Simulation summary

Task: estimate the ωB97X-D3(BJ) result for Ta(OH)$_3$Cl$_2$ + H$_2$O → Ta(OH)$_4$Cl + HCl (gas-phase protonolysis).
Answer: ΔS of reaction at 1 bar and 298 K -10.0 J/(mol K) and zero-point energy correction to the reaction enthalpy -5.7 kJ mol⁻¹

Q: What does GGA-PBEsol give for the band of the O-H stretch of OH bonded to Al (2 modes per cell) at the reacting site before the step Al-O-H* + HfCl4 → Al-O-HfCl3* + HCl (earlier: AlMe3 monomer binds at O-H and loses Me as CH4, then H2O replaces the grafted group's Me with OH, releasing CH4 (twice)) on α-cristobalite SiO$_2$(101) slab bearing 4.9 single silanols (≡Si-OH) per square nanometer of surface (1.6 nm² cell) (remark: not checked against measurements)?
A: The integrated IR absorption intensity per cell, polarised along the surface normal is 57 km/mol.

Task: estimate the detailed balance with unit sticking on optB88-vdW//rev-vdW-DF2 result for SiBr$_2$/ScSi(010) (Sc/Si-terminated, axis convention c < a < b) (remark: the same calculation in rev-vdW-DF2 missed its lab check on binding energies).
Answer: log10 k$_{des}$ (s⁻¹) at 200 °C -19.5, log10 k$_{des}$ (s⁻¹) at 300 °C -13.3 and log10 k$_{des}$ (s⁻¹) at 400 °C -8.9

Q: What does transition-state theory with Eckart tunneling on ωB97M-V//ωB97X-D3(BJ) give for the gas-phase protolysis SiH(N(CH3)2)3 + N2H4 → SiH(N(CH3)2)2(NHNH2) + HN(CH3)2 (remark: this method missed its lab check on rates)?
A: The common logarithm of the limiting high-pressure reaction probability per collision at 100 °C is -20.9, the common logarithm of the limiting high-pressure reaction probability per collision at 200 °C is -17.9, the common logarithm of the limiting high-pressure reaction probability per collision at 300 °C is -15.8 and the common logarithm of the limiting high-pressure reaction probability per collision at 400 °C is -14.3.

Task: estimate the RPBE-D3(0) on r2SCAN+rVV10 geometries result for a single carbon atom on a pristine suspended single-layer 1H-WS$_2$ membrane (remark: r2SCAN+rVV10 missed the one such barrier measured; the top is a crossing of two spin states, not a saddle; a lower state that displaces an atom of the sheet isn't counted; partly strain, at r2SCAN+rVV10's lattice constant).
Answer: penetration barrier relative to the lowest-energy binding site 1.50 eV

Task: estimate the RPBE result for CoReB (Pnma) (remark: not checked against measurements; the lattice has imaginary phonons at 295 K in one or more functionals).
Answer: ρλ along the a axis at constant λ 24.0 ×10⁻¹⁶ Ω m², resistivity–mean free path product for transport along b, constant-λ approximation 8.77 ×10⁻¹⁶ Ω m², ρ₀λ product along c (constant mean free path approximation) 18.5 ×10⁻¹⁶ Ω m² and direction-averaged ρ₀λ product (constant mean free path approximation) 14.3 ×10⁻¹⁶ Ω m²

Q: What does r²SCAN give for a B$_{Ga}$-Mg$_{Ga}$ pair in cubic gallium arsenide (charge -1, atom: B with 4 As at 2.13 to 2.18 Å, part of the defect)?
A: The ground-state q$_{Bader}$(B) is 0.25 e.

Q: What does r2SCAN on HSE06 geometries give for a B$_{N}$-Si$_{B}$ pair in h-boron nitride (at the measured lattice, charge 0, spin 1/2, about Cs symmetry, nucleus: N with 2 B at 1.43 to 1.45 Å and 1 Si at 1.66 Å, 3.01 Å from the atom with the most spin, mean of 2 alike)?
A: The C$_Q$(¹⁴N) is -0.90 MHz and the net unpaired spin inside the atomic Voronoi polyhedron is 0.011 electrons.

Task: estimate the r2SCAN ΔSCF on r2SCAN+rVV10 geometries result for a C atom (in C2H6N; bonded to 3 H and N; C-N 1.44 Å) of the adsorbed product of the step Ta(NMe2)5 → Ta(NMe2)4* + NMe2* on pristine ruthenium (0001) substrate (coverage 0.99 per nm²) (remark: not checked against measurements; the product may have lower forms).
Answer: C 1s BE shift (adsorbate-free surface WF added, ref. C bonded to 3 H and N in PDMAT gas) -0.10 eV

Q: What does r²SCAN give for an In atom (bonded to 5 O at 2.07 to 2.32 Å) in amorphous In2O3 (defect-free, quenched sample 5) (remark: such values missed their lab check, which had only other elements; a learned potential made the glass; the sign means little, as η is near 1)?
A: The ¹¹⁵In NQCC (C_Q) is 97 MHz and the η$_Q$ is 0.95.

Task: estimate the HSE06 on r2SCAN+rVV10 geometries result for parallel-stacked bilayer MoSi$_2$N$_4$ (AbBcBbA BcCaCcB) (at +2% biaxial strain, sites lettered from the bottom, anions in capitals) (remark: not checked against measurements).
Answer: ΔV (electrostatic potential averaged over atomic sites, top layer − bottom layer) 153.3 mV

Task: estimate the GGA-PBEsol result for single-layer CuYP$_2$Se$_6$ with the CuInP$_2$S$_6$ structure (relaxed from a polar start, dipole pointing up) (remark: not checked against measurements; another form is lower than the polar one).
Answer: VBM energy with the top-side vacuum level set to zero -5.524 eV and CB edge position vs. top vacuum level -4.239 eV

Task: estimate the r²SCAN result for a Zn atom (bonded to 4 O; 2.78 Å from the defect) at an O vacancy with one H 3.8 Å away (charge -1; as H on metal; the missing O was bonded to 1 Ga and 2 Zn; the metals nearest to the vacant site are In at 1.6 Å, In at 1.8 Å, Zn at 1.9 Å, Zn at 3.5 Å and In at 3.6 Å) in amorphous In-Ga-Zn oxide (In:Ga:Zn = 5:1:3) (remark: such values missed their lab check; a learned potential made the glass; it may ionize in a larger cell; metals trap two of the electrons, and in HSE06 such forms are almost never as stable as charge +1).
Answer: ⁶⁷Zn NQCC (C_Q) 25.6 MHz and η$_Q$ 0.46

Task: estimate the rev-vdW-DF2 result for an ordered monolayer of the sulfonic acid C18H38O3S (R-SO3H → RSO3* + H*, R = octadecyl, H* on a surface anion) on unmodified GaN (10-10) surface (2.43 molecules per nm², 2 per cell).
Answer: number of gauche dihedrals in the tail chains 0 per cell, mean count of surface attachment bonds 2 per molecule and mean bond length between adsorbate O and surface Ga 1.99 Å

Q: What does HSE06 on r2SCAN geometries give for an H atom (neighbours Ga at 1.63 Å (which has 4 O), Zn at 1.66 Å (3 O); nearest O at 2.37 and 2.52 Å; H at 2.03 Å) at an O vacancy holding two H (charge 0; as two H on metals; the missing O was bonded to 2 Ga and 2 Zn; nearest metals Zn at 1.9 Å, Ga at 2.0 Å, Ga at 2.1 Å, Zn at 2.4 Å and Zn at 3.4 Å) in amorphous multicomponent oxide with In, Ga and Zn cations in a mole ratio of 1:3:2 (remark: such values missed their lab check, which had only other elements; a learned potential made the glass)?
A: The ²H quadrupolar coupling constant (C_Q) is 0.077 MHz and the η$_Q$ is 0.48.

Q: What does HSE06 give for Zn on Y's site in cubic Y2O3 (Ia-3) (charge 0, spin 1/2, on the Y site with 6 O at a mean 2.28 Å, about C1 symmetry, nucleus: O with 1 Zn at 2.21 Å and 3 Y at 2.26 to 2.35 Å, 3.08 Å from the atom with the most spin, mean of 2 alike) (remark: a lower, rearranged state exists)?
A: The principal component of A(¹⁷O) with the smallest absolute value is 1.75 MHz, the principal component of A(¹⁷O) with the second-largest magnitude is 1.83 MHz, the ¹⁷O HFC principal value A$_{ii}$ (greatest in magnitude) is -13.7 MHz and the core-polarisation term of the isotropic ¹⁷O HFCC is 4.28 MHz.